Computed values

Crystal & Space group & System & Method & Remark & Result \\
\hline
one Sn atom on free-standing pristine monolayer 1H-NbS2 & - & - & r2SCAN+rVV10 on rev-vdW-DF2 geometries & this method missed its lab check; noisy, as this method makes the sheet falsely magnetic & binding energy at the most stable site, relative to the free atom (positive = bound) 3.84 eV; saddle-point energy for permeation relative to the free atom 1.87 eV \\
one Zn atom on free-standing monolayer GaSe with one Se vacancy in the upper face & - & - & RPBE on r2SCAN+rVV10 geometries & the same calculation in r2SCAN+rVV10 missed its lab check; may not be converged; a lower state that displaces an atom of the sheet isn't counted & binding energy at the most stable site, relative to the free atom (positive = bound) -0.11 eV; most favourable site energy, adatom on the perfect sheet taken as zero 0.00 eV \\
aluminum (Al) & Fm$\bar{3}$m & Si_Al-H_i pair, cell with 108 lattice sites, defect–defect distance 2.25 Å, 4 bridging host atoms, H 5-fold coordinated to Al & r²SCAN & not checked against measurements & binding energy E$_b$ (positive values indicate an attractive interaction) -0.140 eV \\
one Mg atom on free-standing pristine monolayer 1T-ZrS2 & - & - & rev-vdW-DF2 on r2SCAN+rVV10 geometries & the same calculation in r2SCAN+rVV10 missed its lab check; may not be converged & binding energy at the most stable site, relative to the free atom (positive = bound) 1.72 eV; saddle-point energy for permeation relative to the free atom 1.65 eV \\
one zirconium atom on free-standing monolayer 1H-MoS$_2$ with oxygen in place of one sulfur of the upper face & - & - & HSE06+rVV10 on r2SCAN+rVV10 geometries & the same calculation in r2SCAN+rVV10 missed its lab check; a lower state that displaces an atom of the sheet isn't counted & binding energy at the most stable site, relative to the free atom (positive = bound) 4.57 eV; most favourable site energy, adatom on the perfect sheet taken as zero -1.44 eV \\
lone Bi atom on a substrate-free pristine 1H-WS$_2$ single layer & - & - & RPBE on r2SCAN+rVV10 geometries & the same calculation in r2SCAN+rVV10 missed its lab check & binding energy at the most stable site, relative to the free atom (positive = bound) -0.07 eV; saddle-point energy for permeation relative to the free atom 9.48 eV \\
Al adatom on free-standing 1L 1H-MoS$_2$ with a V_Mo + 3V_S defect complex of adjacent sites, cut from the upper face & - & - & HSE06+rVV10 on r2SCAN+rVV10 geometries & the same calculation in r2SCAN+rVV10 missed its lab check & binding energy at the most stable site, relative to the free atom (positive = bound) 4.82 eV; most favourable site energy, adatom on the perfect sheet taken as zero -3.14 eV \\
lone Ni atom on a substrate-free pristine 1H-WSe$_2$ single layer & - & - & r2SCAN+rVV10 & this method missed its lab check & binding energy at the most stable site, relative to the free atom (positive = bound) 2.60 eV; saddle-point energy for permeation relative to the free atom -1.16 eV; E$_f$ at the lowest-energy site (μ_Ni = bulk Ni) 2.25 eV; energy relative to bulk Ni at the transition state for passing through 3.68 eV \\
isolated Bi atom on defective free-standing ML 1T-ZrS$_2$ (one V_S, upper S sublayer) & - & - & RPBE on r2SCAN+rVV10 geometries & the same calculation in r2SCAN+rVV10 missed its lab check; may not be converged & binding energy at the most stable site, relative to the free atom (positive = bound) 1.67 eV; saddle-point energy for permeation relative to the free atom 1.70 eV; most favourable site energy, adatom on the perfect sheet taken as zero -1.38 eV; energy at the through-sheet saddle point with respect to an adatom on the defect-free sheet 1.99 eV \\
one V atom on free-standing pristine monolayer GaS & - & - & RPBE on r2SCAN+rVV10 geometries & the same calculation in r2SCAN+rVV10 missed its lab check & binding energy at the most stable site, relative to the free atom (positive = bound) 1.87 eV; saddle-point energy for permeation relative to the free atom -0.40 eV \\
one Y atom on free-standing monolayer h-BN with a single B vacancy & - & - & r2SCAN+rVV10 & this method missed its lab check & binding energy at the most stable site, relative to the free atom (positive = bound) 11.51 eV; saddle-point energy for permeation relative to the free atom -8.15 eV; E$_f$ at the lowest-energy site (μ_Y = bulk Y) -7.18 eV; energy relative to bulk Y at the transition state for passing through -3.81 eV; most favourable site energy, adatom on the perfect sheet taken as zero -10.90 eV; energy at the through-sheet saddle point with respect to an adatom on the defect-free sheet -7.53 eV \\
lone Al atom on a substrate-free pristine 1H-MoTe$_2$ single layer & - & - & RPBE on r2SCAN+rVV10 geometries & the same calculation in r2SCAN+rVV10 missed its lab check & binding energy at the most stable site, relative to the free atom (positive = bound) 1.15 eV; saddle-point energy for permeation relative to the free atom 0.60 eV \\